Relaxed structures from a DFT study of SiH3(NMe2) adsorbed on amorphous Ta2O5 with 4.7 OH per nm²

They can include metastable forms and reference structures, such as a clean host or a free molecule. Learned potentials proposed many of the starting structures, and made any amorphous part.

A slab (C2H21NO66SiTa24), relaxed in r2SCAN+rVV10 with the first 49 atoms held:
115
Lattice="11.1278 0 0 -0.443 11.4116 0 0 0 33" pbc="T T F"
H 3.724 9.519 5
H 2.882 7.387 5.176
O 2.842 9.295 5.318
O 2.924 6.495 5.567
H 0.595 9.244 5.573
H 1.855 0.684 6.546
O 0.745 9.534 6.479
H 6.773 5.905 6.679
O 9.882 7.999 6.74
O 7.698 6.181 6.752
O 4.599 10.291 6.785
O 2.536 0.328 7.125
O 4.84 5.154 7.054
Ta 2.679 9.712 7.248
Ta 3.183 6.081 7.387
O 7.596 0.341 7.471
O 9.711 10.951 7.577
H 5.228 4.593 7.747
O 1.61 5.16 7.701
O 10.525 2.332 7.774
O 10.202 5.142 7.752
Ta 9.133 6.652 7.841
O 3.209 7.957 7.753
Ta 5.841 0.005 8.033
O 1.934 2.64 7.963
Ta 10.502 9.309 8.037
O 4.866 1.625 8.154
Ta 9.224 1.087 8.33
Ta 0.371 3.85 8.551
O 7.918 2.576 8.663
O 1.227 9.525 8.707
Ta 3.028 1.444 8.814
O 8.508 8.423 8.819
O 3.427 10.754 8.916
O -0.254 7.551 9.128
O 3.652 5.793 9.381
O 8.093 5.995 9.474
O 5.946 4.169 9.618
O 5.814 10.594 9.649
Ta 7.89 4.029 9.814
O 9.86 3.814 9.904
O 9.649 0.663 10.041
O 5.704 8.032 9.97
O 10.435 9.963 10.014
O 1.763 1.004 10.234
O 3.557 2.826 10.165
O 1.224 3.877 10.188
Ta 7.494 7.897 10.373
O 2.809 8.551 10.393
Ta 0.815 8.437 10.548
Ta 4.33 4.613 10.551
Ta 4.356 9.556 10.651
Ta 0.238 -0.001 11.199
O 1.232 6.78 11.444
O -0.046 2.036 11.535
O 7.713 9.413 11.456
O 8.015 3.531 11.592
O 3.691 11.133 11.643
Ta 1.961 2.694 11.711
O 10.203 8.109 11.721
O 0.978 9.976 11.731
O 5.386 5.492 11.893
Ta 10.056 3.599 11.96
O 2.938 4.574 11.969
O 9.988 5.438 11.985
O 7.709 6.817 12.003
O 4.882 8.951 12.339
O 1.578 0.861 12.736
O 3.542 2.252 12.723
O 9.705 11.113 12.669
O 0.805 3.91 12.838
Ta 1.769 5.83 13.018
Ta 9.672 7.015 13.084
Ta 8.232 10.125 13.142
O 3.166 7.065 13.21
O 6.774 11.306 13.246
Ta 3.398 0.366 13.253
Ta 6.524 5.912 13.318
O 9.424 3.148 13.735
O 0.166 6.672 13.92
O 8.667 8.466 13.984
O 2.964 9.966 14.002
Ta 4.082 8.461 14.126
O 8.37 5.652 14.156
O 6.324 4.248 14.268
O 5.74 7.197 14.304
O 4.933 0.767 14.453
H 10.937 1.349 14.664
H 0.048 10.362 14.809
H 1.933 2.796 14.926
Ta 8.067 3.76 14.87
O 2.22 5.329 14.891
Ta 6.618 0.317 15.063
O 5.509 9.653 15.109
O 8.107 10.746 15.172
O 7.432 2.018 15.284
Si 0.581 0.316 15.366
N 2.313 0.768 15.42
H 1.494 5.065 15.463
H 6.176 9.045 15.452
C 2.444 2.221 15.696
H 3.497 2.506 15.691
H 3.003 6.867 15.749
O 3.393 7.763 15.766
H 8.441 10.21 15.896
H 2.398 10.35 16.356
C 2.941 0.01 16.531
H 3.997 0.262 16.593
O 8.631 4.225 16.618
H 2.014 2.47 16.675
H 0.134 0.277 16.79
O 6.44 0.094 16.974
H 8.558 3.652 17.385
H 5.662 10.724 17.417
H 2.465 0.268 17.483

A slab (C2H21NO66SiTa24), relaxed in r2SCAN+rVV10 with the first 49 atoms held:
115
Lattice="11.1278 0 0 -0.443 11.4116 0 0 0 33" pbc="T T F"
H 3.724 9.519 5
H 2.882 7.387 5.176
O 2.842 9.295 5.318
O 2.924 6.495 5.567
H 0.595 9.244 5.573
H 1.855 0.684 6.546
O 0.745 9.534 6.479
H 6.773 5.905 6.679
O 9.882 7.999 6.74
O 7.698 6.181 6.752
O 4.599 10.291 6.785
O 2.536 0.328 7.125
O 4.84 5.154 7.054
Ta 2.679 9.712 7.248
Ta 3.183 6.081 7.387
O 7.596 0.341 7.471
O 9.711 10.951 7.577
H 5.228 4.593 7.747
O 1.61 5.16 7.701
O 10.525 2.332 7.774
O 10.202 5.142 7.752
Ta 9.133 6.652 7.841
O 3.209 7.957 7.753
Ta 5.841 0.005 8.033
O 1.934 2.64 7.963
Ta 10.502 9.309 8.037
O 4.866 1.625 8.154
Ta 9.224 1.087 8.33
Ta 0.371 3.85 8.551
O 7.918 2.576 8.663
O 1.227 9.525 8.707
Ta 3.028 1.444 8.814
O 8.508 8.423 8.819
O 3.427 10.754 8.916
O -0.254 7.551 9.128
O 3.652 5.793 9.381
O 8.093 5.995 9.474
O 5.946 4.169 9.618
O 5.814 10.594 9.649
Ta 7.89 4.029 9.814
O 9.86 3.814 9.904
O 9.649 0.663 10.041
O 5.704 8.032 9.97
O 10.435 9.963 10.014
O 1.763 1.004 10.234
O 3.557 2.826 10.165
O 1.224 3.877 10.188
Ta 7.494 7.897 10.373
O 2.809 8.551 10.393
Ta 0.814 8.432 10.547
Ta 4.33 4.615 10.55
Ta 4.354 9.556 10.649
Ta -0.201 11.407 11.204
O 1.231 6.77 11.431
O -0.05 2.036 11.535
O 7.726 9.408 11.464
O 8.013 3.527 11.593
O 3.692 11.146 11.637
Ta 1.959 2.696 11.706
O 10.207 8.104 11.726
O 0.982 9.968 11.729
O 5.384 5.496 11.893
Ta 10.051 3.594 11.964
O 2.936 4.581 11.96
O 9.983 5.433 11.983
O 7.707 6.816 12.004
O 4.862 8.961 12.345
O 1.597 0.856 12.687
O 3.536 2.275 12.75
O 9.742 11.106 12.708
O 0.802 3.91 12.832
Ta 1.77 5.829 13.014
Ta 9.673 7.007 13.086
Ta 3.401 0.386 13.237
O 3.141 7.09 13.217
Ta 8.251 10.124 13.152
O 6.792 11.299 13.247
Ta 6.519 5.915 13.319
O 9.433 3.137 13.746
O 0.169 6.657 13.921
O 8.675 8.459 13.99
O 2.953 9.997 14.042
Ta 4.07 8.476 14.137
O 8.366 5.648 14.154
O 6.321 4.246 14.264
O 5.723 7.199 14.296
O 4.944 0.747 14.439
H 0.784 2.246 14.68
H 0.286 0.558 14.769
Ta 8.063 3.754 14.868
O 2.267 5.284 14.863
Ta 6.62 0.307 15.069
O 5.508 9.648 15.117
O 8.095 10.731 15.181
C 0.857 1.334 15.274
O 7.429 2.014 15.281
N 2.283 0.935 15.417
H 3.108 2.893 15.351
H 1.589 4.889 15.418
H 6.177 9.041 15.456
H 3.004 6.853 15.748
O 3.386 7.753 15.767
H 1.03 9.854 15.937
H 8.456 10.217 15.907
C 2.998 2.072 16.063
H 0.418 1.53 16.262
H 3.988 1.763 16.391
Si 1.89 10.918 16.491
O 8.615 4.221 16.618
H 3.286 10.516 16.73
H 2.43 2.424 16.932
O 6.411 0.116 16.977
H 8.499 3.668 17.394
H 5.538 10.79 17.414
H 1.309 11.384 17.784

A slab (C2H21NO66SiTa24), relaxed in r2SCAN+rVV10 with the first 49 atoms held:
115
Lattice="11.1278 0 0 -0.443 11.4116 0 0 0 33" pbc="T T F"
H 3.724 9.519 5
H 2.882 7.387 5.176
O 2.842 9.295 5.318
O 2.924 6.495 5.567
H 0.595 9.244 5.573
H 1.855 0.684 6.546
O 0.745 9.534 6.479
H 6.773 5.905 6.679
O 9.882 7.999 6.74
O 7.698 6.181 6.752
O 4.599 10.291 6.785
O 2.536 0.328 7.125
O 4.84 5.154 7.054
Ta 2.679 9.712 7.248
Ta 3.183 6.081 7.387
O 7.596 0.341 7.471
O 9.711 10.951 7.577
H 5.228 4.593 7.747
O 1.61 5.16 7.701
O 10.525 2.332 7.774
O 10.202 5.142 7.752
Ta 9.133 6.652 7.841
O 3.209 7.957 7.753
Ta 5.841 0.005 8.033
O 1.934 2.64 7.963
Ta 10.502 9.309 8.037
O 4.866 1.625 8.154
Ta 9.224 1.087 8.33
Ta 0.371 3.85 8.551
O 7.918 2.576 8.663
O 1.227 9.525 8.707
Ta 3.028 1.444 8.814
O 8.508 8.423 8.819
O 3.427 10.754 8.916
O -0.254 7.551 9.128
O 3.652 5.793 9.381
O 8.093 5.995 9.474
O 5.946 4.169 9.618
O 5.814 10.594 9.649
Ta 7.89 4.029 9.814
O 9.86 3.814 9.904
O 9.649 0.663 10.041
O 5.704 8.032 9.97
O 10.435 9.963 10.014
O 1.763 1.004 10.234
O 3.557 2.826 10.165
O 1.224 3.877 10.188
Ta 7.494 7.897 10.373
O 2.809 8.551 10.393
Ta 0.811 8.43 10.542
Ta 4.327 4.614 10.552
Ta 4.382 9.508 10.612
Ta -0.211 11.403 11.22
O 1.218 6.76 11.399
O 7.706 9.407 11.447
O 3.777 11.201 11.509
O -0.034 2.029 11.566
O 8.016 3.509 11.588
Ta 1.958 2.716 11.717
O 10.205 8.098 11.706
O 0.986 9.982 11.732
O 5.366 5.528 11.887
Ta 10.05 3.599 11.969
O 2.922 4.597 11.951
O 9.958 5.436 11.997
O 7.691 6.821 12.002
O 4.817 8.982 12.344
O 3.582 2.287 12.672
O 9.68 11.13 12.689
O 1.637 0.873 12.785
O 0.797 3.926 12.842
Ta 1.75 5.849 13.009
Ta 3.498 0.38 13.08
Ta 9.649 7.032 13.078
O 3.08 7.148 13.21
Ta 8.166 10.176 13.16
O 6.605 11.238 13.188
Ta 6.477 5.966 13.327
O 9.421 3.18 13.753
O 0.152 6.683 13.908
O 8.634 8.492 13.938
O 2.911 10.068 14.007
Ta 4.004 8.532 14.15
O 8.329 5.687 14.162
O 6.281 4.294 14.251
O 5.653 7.245 14.295
O 4.83 0.786 14.465
H 0.269 9.633 14.629
Ta 8.023 3.79 14.848
O 2.316 5.297 14.83
H 0.094 0.779 14.926
Ta 6.556 0.333 15.041
O 7.985 10.783 15.116
O 7.369 2.042 15.191
O 5.417 9.682 15.166
H 1.799 4.659 15.329
H 6.116 9.103 15.496
H 2.922 6.882 15.723
O 3.264 7.799 15.747
H 8.824 10.752 15.756
C 10.991 0.843 15.991
H 10.172 1.556 16.117
Si 0.159 9.648 16.101
H 0.742 1.225 16.526
N 10.133 10.937 16.503
O 8.555 4.19 16.619
H 10.722 8.394 16.648
H 1.459 9.966 16.744
O 6.375 0.201 16.956
H 8.275 3.717 17.407
H 5.547 10.863 17.413
C 9.75 11.015 17.918
H 9.342 0.282 18.028
H 9.45 10.03 18.275
H 10.573 11.382 18.544

A slab (C2H21NO66SiTa24), relaxed in r2SCAN+rVV10 with the first 49 atoms held:
115
Lattice="11.1278 0 0 -0.443 11.4116 0 0 0 33" pbc="T T F"
H 3.724 9.519 5
H 2.882 7.387 5.176
O 2.842 9.295 5.318
O 2.924 6.495 5.567
H 0.595 9.244 5.573
H 1.855 0.684 6.546
O 0.745 9.534 6.479
H 6.773 5.905 6.679
O 9.882 7.999 6.74
O 7.698 6.181 6.752
O 4.599 10.291 6.785
O 2.536 0.328 7.125
O 4.84 5.154 7.054
Ta 2.679 9.712 7.248
Ta 3.183 6.081 7.387
O 7.596 0.341 7.471
O 9.711 10.951 7.577
H 5.228 4.593 7.747
O 1.61 5.16 7.701
O 10.525 2.332 7.774
O 10.202 5.142 7.752
Ta 9.133 6.652 7.841
O 3.209 7.957 7.753
Ta 5.841 0.005 8.033
O 1.934 2.64 7.963
Ta 10.502 9.309 8.037
O 4.866 1.625 8.154
Ta 9.224 1.087 8.33
Ta 0.371 3.85 8.551
O 7.918 2.576 8.663
O 1.227 9.525 8.707
Ta 3.028 1.444 8.814
O 8.508 8.423 8.819
O 3.427 10.754 8.916
O -0.254 7.551 9.128
O 3.652 5.793 9.381
O 8.093 5.995 9.474
O 5.946 4.169 9.618
O 5.814 10.594 9.649
Ta 7.89 4.029 9.814
O 9.86 3.814 9.904
O 9.649 0.663 10.041
O 5.704 8.032 9.97
O 10.435 9.963 10.014
O 1.763 1.004 10.234
O 3.557 2.826 10.165
O 1.224 3.877 10.188
Ta 7.494 7.897 10.373
O 2.809 8.551 10.393
Ta 0.81 8.429 10.548
Ta 4.33 4.613 10.551
Ta 4.36 9.526 10.633
Ta -0.2 11.403 11.203
O 1.246 6.778 11.445
O -0.055 2.024 11.534
O 7.657 9.389 11.494
O 8.014 3.518 11.589
O 3.767 11.145 11.644
Ta 1.962 2.684 11.712
O 10.211 8.097 11.702
O 0.995 9.975 11.721
O 5.385 5.497 11.891
Ta 10.058 3.583 11.961
O 2.943 4.568 11.97
O 10 5.425 11.962
O 7.722 6.795 11.988
O 4.88 8.953 12.334
H 5.981 11.336 12.317
O 1.581 0.858 12.725
O 3.539 2.247 12.717
O 9.727 11.062 12.677
O 0.806 3.902 12.836
Ta 1.784 5.82 13.018
O 6.64 11.356 13.024
Ta 9.692 6.988 13.061
Ta 3.409 0.351 13.248
O 3.183 7.055 13.212
Ta 8.258 10.107 13.208
Ta 6.529 5.922 13.311
O 9.421 3.145 13.736
O 0.176 6.653 13.912
O 8.704 8.444 13.959
O 2.948 9.947 13.983
O 8.38 5.653 14.143
Ta 4.084 8.458 14.13
O 6.324 4.269 14.274
O 5.76 7.221 14.29
O 4.962 0.737 14.377
H 10.925 1.293 14.677
H 1.886 2.776 14.895
Ta 8.069 3.772 14.871
O 2.231 5.321 14.89
H 0.066 10.323 14.856
O 7.935 10.832 14.952
Ta 6.647 0.312 15.104
O 5.497 9.671 15.113
O 7.407 2.04 15.276
Si 0.59 0.285 15.395
N 2.322 0.765 15.402
H 1.506 5.062 15.466
H 6.182 9.086 15.464
H 3.477 2.531 15.624
C 2.43 2.223 15.658
H 3.01 6.861 15.757
O 3.403 7.757 15.768
H 2.477 10.374 16.347
C 2.978 0.038 16.516
H 4.021 0.337 16.576
H 2.019 2.475 16.645
O 8.639 4.228 16.614
H 0.183 0.28 16.827
O 6.346 0.193 16.983
H 8.559 3.678 17.397
H 5.519 10.86 17.449
H 2.491 0.279 17.467

A slab (C2H21NO66SiTa24), relaxed in r2SCAN+rVV10 with the first 49 atoms held:
115
Lattice="11.1278 0 0 -0.443 11.4116 0 0 0 33" pbc="T T F"
H 3.724 9.519 5
H 2.882 7.387 5.176
O 2.842 9.295 5.318
O 2.924 6.495 5.567
H 0.595 9.244 5.573
H 1.855 0.684 6.546
O 0.745 9.534 6.479
H 6.773 5.905 6.679
O 9.882 7.999 6.74
O 7.698 6.181 6.752
O 4.599 10.291 6.785
O 2.536 0.328 7.125
O 4.84 5.154 7.054
Ta 2.679 9.712 7.248
Ta 3.183 6.081 7.387
O 7.596 0.341 7.471
O 9.711 10.951 7.577
H 5.228 4.593 7.747
O 1.61 5.16 7.701
O 10.525 2.332 7.774
O 10.202 5.142 7.752
Ta 9.133 6.652 7.841
O 3.209 7.957 7.753
Ta 5.841 0.005 8.033
O 1.934 2.64 7.963
Ta 10.502 9.309 8.037
O 4.866 1.625 8.154
Ta 9.224 1.087 8.33
Ta 0.371 3.85 8.551
O 7.918 2.576 8.663
O 1.227 9.525 8.707
Ta 3.028 1.444 8.814
O 8.508 8.423 8.819
O 3.427 10.754 8.916
O -0.254 7.551 9.128
O 3.652 5.793 9.381
O 8.093 5.995 9.474
O 5.946 4.169 9.618
O 5.814 10.594 9.649
Ta 7.89 4.029 9.814
O 9.86 3.814 9.904
O 9.649 0.663 10.041
O 5.704 8.032 9.97
O 10.435 9.963 10.014
O 1.763 1.004 10.234
O 3.557 2.826 10.165
O 1.224 3.877 10.188
Ta 7.494 7.897 10.373
O 2.809 8.551 10.393
Ta 4.326 4.612 10.553
Ta 0.82 8.442 10.552
Ta 4.342 9.55 10.62
Ta -0.208 11.396 11.226
O 1.377 6.816 11.549
O 7.654 9.379 11.51
O -0.056 2.019 11.566
O 7.993 3.513 11.586
Ta 1.961 2.68 11.701
O 10.289 8.05 11.738
O 1.019 9.968 11.701
O 3.786 11.065 11.685
O 5.385 5.49 11.891
Ta 10.029 3.577 11.964
O 2.947 4.59 11.981
O 9.929 5.422 11.956
O 7.717 6.812 12.027
H 6.618 0.244 12.279
O 4.815 8.777 12.3
O 1.641 0.847 12.674
O 3.567 2.263 12.695
O 0.758 3.989 12.73
O 9.767 10.961 12.672
O 7.323 0.264 12.939
Ta 1.751 5.795 13.074
Ta 9.677 6.972 13.085
Ta 3.455 0.403 13.319
Ta 6.546 5.846 13.317
Ta 8.231 10.109 13.265
O 9.416 3.097 13.752
O 3.015 7.061 13.782
O 0.153 6.528 13.957
O 8.763 8.451 13.999
Ta 4.216 8.497 14.095
O 3.068 9.962 14.051
O 5.119 0.768 14.244
O 6.39 4.165 14.228
O 8.385 5.641 14.18
O 6.149 9.619 14.347
H 1.273 2.713 14.389
O 5.683 7.019 14.375
H 0.461 0.703 14.678
O 2.274 4.745 14.846
Ta 8.124 3.76 14.926
O 8.164 11.057 14.917
Ta 6.806 0.378 15.015
H 6.512 9.132 15.1
N 2.474 0.893 15.337
H 3.821 2.982 15.345
H 0.733 10.622 15.316
C 1.121 0.297 15.44
Si 2.347 2.828 15.374
H 2.912 5.251 15.361
O 7.428 2.088 15.54
O 4.327 8.627 16.081
H 0.696 0.508 16.427
C 3.234 0.444 16.516
H 4.783 7.921 16.548
H 2.974 10.779 16.472
H 4.183 0.969 16.575
O 8.712 4.344 16.625
O 5.795 11.036 16.639
H 5.19 10.271 16.697
H 1.81 3.007 16.752
H 2.663 0.66 17.426
H 8.837 3.801 17.407

A slab (C2H21NO66SiTa24), relaxed in r2SCAN+rVV10 with the first 49 atoms held:
115
Lattice="11.1278 0 0 -0.443 11.4116 0 0 0 33" pbc="T T F"
H 3.724 9.519 5
H 2.882 7.387 5.176
O 2.842 9.295 5.318
O 2.924 6.495 5.567
H 0.595 9.244 5.573
H 1.855 0.684 6.546
O 0.745 9.534 6.479
H 6.773 5.905 6.679
O 9.882 7.999 6.74
O 7.698 6.181 6.752
O 4.599 10.291 6.785
O 2.536 0.328 7.125
O 4.84 5.154 7.054
Ta 2.679 9.712 7.248
Ta 3.183 6.081 7.387
O 7.596 0.341 7.471
O 9.711 10.951 7.577
H 5.228 4.593 7.747
O 1.61 5.16 7.701
O 10.525 2.332 7.774
O 10.202 5.142 7.752
Ta 9.133 6.652 7.841
O 3.209 7.957 7.753
Ta 5.841 0.005 8.033
O 1.934 2.64 7.963
Ta 10.502 9.309 8.037
O 4.866 1.625 8.154
Ta 9.224 1.087 8.33
Ta 0.371 3.85 8.551
O 7.918 2.576 8.663
O 1.227 9.525 8.707
Ta 3.028 1.444 8.814
O 8.508 8.423 8.819
O 3.427 10.754 8.916
O -0.254 7.551 9.128
O 3.652 5.793 9.381
O 8.093 5.995 9.474
O 5.946 4.169 9.618
O 5.814 10.594 9.649
Ta 7.89 4.029 9.814
O 9.86 3.814 9.904
O 9.649 0.663 10.041
O 5.704 8.032 9.97
O 10.435 9.963 10.014
O 1.763 1.004 10.234
O 3.557 2.826 10.165
O 1.224 3.877 10.188
Ta 7.494 7.897 10.373
O 2.809 8.551 10.393
Ta 0.811 8.43 10.547
Ta 4.331 4.614 10.551
Ta 4.359 9.528 10.637
Ta -0.203 11.403 11.204
O 1.246 6.775 11.443
O -0.056 2.023 11.533
O 7.657 9.387 11.499
O 8.013 3.516 11.588
O 3.758 11.141 11.639
Ta 1.963 2.681 11.711
O 10.215 8.096 11.703
O 0.995 9.976 11.72
O 5.386 5.503 11.889
Ta 10.058 3.583 11.959
O 2.943 4.564 11.969
O 10.001 5.424 11.956
O 7.725 6.795 11.987
O 4.884 8.955 12.339
H 6.034 11.403 12.284
O 1.575 0.857 12.726
O 3.534 2.239 12.719
O 9.727 11.061 12.682
O 0.805 3.899 12.836
Ta 1.781 5.815 13.014
O 6.668 11.389 13.014
Ta 9.692 6.985 13.059
Ta 3.4 0.339 13.247
O 3.179 7.052 13.208
Ta 8.257 10.106 13.212
Ta 6.533 5.927 13.309
O 9.413 3.147 13.73
O 0.173 6.64 13.918
O 8.714 8.442 13.959
O 2.934 9.932 13.966
O 8.373 5.655 14.147
Ta 4.08 8.452 14.129
O 6.325 4.258 14.252
O 5.763 7.225 14.29
O 4.959 0.726 14.365
H 10.95 1.326 14.689
H 1.983 2.768 14.942
Ta 8.051 3.747 14.865
O 2.251 5.31 14.882
H 0.041 10.342 14.858
O 7.914 10.808 14.961
Ta 6.628 0.288 15.112
O 5.451 9.693 15.149
O 7.412 2.018 15.291
Si 0.593 0.298 15.403
N 2.337 0.731 15.41
H 1.542 5.001 15.452
H 6.061 9.132 15.644
C 2.492 2.178 15.701
H 3.55 2.448 15.688
H 3.015 6.838 15.741
O 3.401 7.737 15.759
H 2.378 10.295 16.34
C 2.52 11.361 16.51
H 4.027 0.158 16.561
O 8.636 4.235 16.599
H 2.077 2.422 16.688
H 0.184 0.294 16.834
H 8.815 5.134 16.887
O 6.326 0.203 16.997
H 2.512 0.224 17.469
H 6.728 0.798 17.634

A slab (C2H21NO66SiTa24), relaxed in r2SCAN+rVV10 with the first 49 atoms held:
115
Lattice="11.1278 0 0 -0.443 11.4116 0 0 0 33" pbc="T T F"
H 3.724 9.519 5
H 2.882 7.387 5.176
O 2.842 9.295 5.318
O 2.924 6.495 5.567
H 0.595 9.244 5.573
H 1.855 0.684 6.546
O 0.745 9.534 6.479
H 6.773 5.905 6.679
O 9.882 7.999 6.74
O 7.698 6.181 6.752
O 4.599 10.291 6.785
O 2.536 0.328 7.125
O 4.84 5.154 7.054
Ta 2.679 9.712 7.248
Ta 3.183 6.081 7.387
O 7.596 0.341 7.471
O 9.711 10.951 7.577
H 5.228 4.593 7.747
O 1.61 5.16 7.701
O 10.525 2.332 7.774
O 10.202 5.142 7.752
Ta 9.133 6.652 7.841
O 3.209 7.957 7.753
Ta 5.841 0.005 8.033
O 1.934 2.64 7.963
Ta 10.502 9.309 8.037
O 4.866 1.625 8.154
Ta 9.224 1.087 8.33
Ta 0.371 3.85 8.551
O 7.918 2.576 8.663
O 1.227 9.525 8.707
Ta 3.028 1.444 8.814
O 8.508 8.423 8.819
O 3.427 10.754 8.916
O -0.254 7.551 9.128
O 3.652 5.793 9.381
O 8.093 5.995 9.474
O 5.946 4.169 9.618
O 5.814 10.594 9.649
Ta 7.89 4.029 9.814
O 9.86 3.814 9.904
O 9.649 0.663 10.041
O 5.704 8.032 9.97
O 10.435 9.963 10.014
O 1.763 1.004 10.234
O 3.557 2.826 10.165
O 1.224 3.877 10.188
Ta 7.494 7.897 10.373
O 2.809 8.551 10.393
Ta 0.81 8.422 10.546
Ta 4.33 4.614 10.55
Ta 4.357 9.528 10.632
Ta -0.194 11.396 11.21
O 1.242 6.766 11.43
O -0.057 2.02 11.539
O 7.672 9.381 11.51
O 8.012 3.511 11.588
O 3.764 11.16 11.632
Ta 1.96 2.686 11.706
O 10.213 8.092 11.706
O 0.997 9.963 11.72
O 5.385 5.492 11.894
Ta 10.052 3.577 11.962
O 2.937 4.577 11.956
O 9.995 5.419 11.957
O 7.719 6.792 11.989
O 4.859 8.96 12.339
H 6.048 11.368 12.303
O 1.61 0.85 12.677
O 3.531 2.279 12.749
O 9.772 11.056 12.726
O 0.802 3.902 12.829
Ta 1.782 5.818 13.013
O 6.69 11.375 13.024
Ta 9.692 6.978 13.06
Ta 3.428 0.378 13.233
O 3.147 7.085 13.22
Ta 8.282 10.106 13.226
Ta 6.531 5.917 13.312
O 9.423 3.138 13.741
O 0.176 6.631 13.917
O 8.715 8.433 13.969
O 2.946 9.986 14.024
O 8.376 5.655 14.147
Ta 4.072 8.474 14.138
O 5 0.729 14.338
O 6.339 4.252 14.265
O 5.739 7.21 14.281
H 0.888 2.311 14.678
H 0.324 0.643 14.778
Ta 8.069 3.751 14.883
O 2.298 5.26 14.851
O 7.927 10.801 14.974
Ta 6.653 0.303 15.121
O 5.503 9.661 15.098
C 0.928 1.4 15.275
O 7.433 2.023 15.32
H 3.233 2.873 15.348
N 2.341 0.946 15.409
H 1.659 4.798 15.4
H 6.188 9.079 15.455
H 3.022 6.847 15.758
O 3.399 7.748 15.768
H 0.994 9.895 15.915
C 3.1 2.053 16.057
H 0.504 1.612 16.265
H 4.082 1.709 16.374
Si 1.883 10.926 16.482
O 8.687 4.253 16.595
H 3.262 10.464 16.72
H 2.553 2.417 16.934
H 8.839 5.147 16.91
O 6.232 0.199 16.968
H 5.202 10.972 17.381
H 1.768 0 17.775

A slab (C2H21NO66SiTa24), relaxed in r2SCAN+rVV10 with the first 49 atoms held:
115
Lattice="11.1278 0 0 -0.443 11.4116 0 0 0 33" pbc="T T F"
H 3.724 9.519 5
H 2.882 7.387 5.176
O 2.842 9.295 5.318
O 2.924 6.495 5.567
H 0.595 9.244 5.573
H 1.855 0.684 6.546
O 0.745 9.534 6.479
H 6.773 5.905 6.679
O 9.882 7.999 6.74
O 7.698 6.181 6.752
O 4.599 10.291 6.785
O 2.536 0.328 7.125
O 4.84 5.154 7.054
Ta 2.679 9.712 7.248
Ta 3.183 6.081 7.387
O 7.596 0.341 7.471
O 9.711 10.951 7.577
H 5.228 4.593 7.747
O 1.61 5.16 7.701
O 10.525 2.332 7.774
O 10.202 5.142 7.752
Ta 9.133 6.652 7.841
O 3.209 7.957 7.753
Ta 5.841 0.005 8.033
O 1.934 2.64 7.963
Ta 10.502 9.309 8.037
O 4.866 1.625 8.154
Ta 9.224 1.087 8.33
Ta 0.371 3.85 8.551
O 7.918 2.576 8.663
O 1.227 9.525 8.707
Ta 3.028 1.444 8.814
O 8.508 8.423 8.819
O 3.427 10.754 8.916
O -0.254 7.551 9.128
O 3.652 5.793 9.381
O 8.093 5.995 9.474
O 5.946 4.169 9.618
O 5.814 10.594 9.649
Ta 7.89 4.029 9.814
O 9.86 3.814 9.904
O 9.649 0.663 10.041
O 5.704 8.032 9.97
O 10.435 9.963 10.014
O 1.763 1.004 10.234
O 3.557 2.826 10.165
O 1.224 3.877 10.188
Ta 7.494 7.897 10.373
O 2.809 8.551 10.393
Ta 0.803 8.426 10.538
Ta 4.332 4.612 10.553
Ta 4.378 9.486 10.592
Ta -0.209 11.402 11.222
O 1.225 6.757 11.395
O 7.642 9.393 11.505
O 3.835 11.223 11.502
O -0.061 2.022 11.556
O 8 3.483 11.585
Ta 1.938 2.713 11.708
O 10.191 8.088 11.665
O 1.005 9.983 11.715
O 2.916 4.593 11.94
O 9.975 5.407 11.934
O 5.368 5.49 11.912
Ta 10.015 3.561 12.011
O 7.683 6.808 11.98
H 6.475 0.011 12.222
O 4.795 9.01 12.342
O 3.548 2.279 12.677
O 9.726 11.069 12.716
O 1.608 0.872 12.756
O 0.797 3.913 12.844
Ta 1.743 5.818 12.992
Ta 9.649 6.969 13.012
O 6.608 11.395 12.997
Ta 3.468 0.36 13.055
O 3.046 7.16 13.215
Ta 8.222 10.141 13.221
Ta 6.459 5.974 13.365
O 9.434 3.2 13.78
O 0.13 6.613 13.903
O 8.721 8.469 13.937
O 2.847 10.061 14.003
O 8.333 5.724 14.107
Ta 3.961 8.54 14.14
O 5.657 7.319 14.279
O 4.843 0.766 14.36
O 6.252 4.429 14.431
O 2.391 5.255 14.787
Ta 8.045 3.829 14.942
O 7.788 10.78 14.969
Ta 6.544 0.376 15.094
O 5.344 9.731 15.138
O 7.337 2.054 15.237
H 2.111 4.418 15.166
H 6.058 9.155 15.438
H 3.024 6.84 15.715
O 3.264 7.787 15.771
H -0.187 8.344 15.841
H 8.386 7.925 16.082
O 8.648 4.346 16.527
H 0.887 6.22 16.67
H 9.287 5.78 16.81
Si 0.039 7.39 16.932
O 6.157 0.271 16.957
C 8.382 7.612 17.126
H 5.113 11.015 17.296
N 9.514 6.672 17.361
H 7.45 7.095 17.357
H 8.494 8.485 17.77
H 0.409 8.082 18.188
C 9.506 6.171 18.764
H 10.349 5.496 18.906
H 8.583 5.617 18.923
H 9.58 7.011 19.452
